First-principles data

crystal, symmetry, system, method, remark, result
CsK2InCl4, #10, -, DFT (LDA), -, volume 31 A^3/atom
Hf4InC2As, P-6m2, -, DFT (PBEsol), -, volume 16 A^3/atom
FeB-type TiSi, #62, "(100) biaxial strain, ε = -0.8%", hybrid DFT (HSE06), without LO-TO splitting, top zone-centre optical mode 481 1/cm
Mg2CdBN3, #194, -, GAM, -, single-crystal elastic constant C44 27.76 GPa; ν_VRH 0.333; aggregate compressional wave velocity VP 6.151 km/s; polycrystalline transverse sound velocity 3.076 km/s; Debye characteristic temperature from elastic data 422.6 K
Y2SiSe, #166, keeping the Sc2SiSe lattice, r2SCAN+D3(BJ)-ATM, -, theoretical bandgap 0.0 eV
Sn3Si2C3, #42, keeping the Ge3Si2C3 lattice, WC, -, electronic DOS in a window of about ±0.2 eV centered on the Fermi energy 0.095 states/eV per atom
CdZn3S3Se, #160, "[0001], [11-20] shear strain component = +4.5%", hybrid DFT (HSE06), -, theoretical smallest direct gap 2.300 eV; strain-induced change in total energy 3.250 meV atom⁻¹; shear stress σs 1.046 GPa
NaTlZnS2, #12, -, hybrid DFT (HSE06), -, theoretical bandgap 2.0 eV